First-principles data

Crystal	Space group	System	Method	Calculated E_LUMO − E_HOMO [eV]
Ga3Al2As4Sb	R3m	-	r²SCAN+SOC	0.183
trigonal Sn₅SiGe₆	P3m1, trigonal	point defect Sb_Sn (site 4 of 5), Sb doping level: 20%	optB86b-vdW	0.000